DFT results

With transition-state theory on r2SCAN+rVV10 (no better than guessing on published processes), we obtain for the initial uptake of tricarbonyl(2,3-dimethylbutadiene)ruthenium with no inhibitor on Si0.5Ge0.5(100)-(2×1), with one H on each dimer atom versus methylated amorphous SiO2 (a model of SiOCH), with 2.8 Si-CH3 and 1.4 OH per nm² (precursor pressure of 10 Pa) (remark: this method missed its lab check on sticking probabilities; first steps on ideal surfaces, not a film's selectivity; one patch of a glass that a learned potential made; the slab may have a lower form; this approach missed its lab check on selectivity; uptake on H-terminated SiGe may be too low; uptake on SiOCH may be too low) a decimal logarithm of the uptake-rate ratio H:SiGe to SiOCH at 150 °C of -2.8.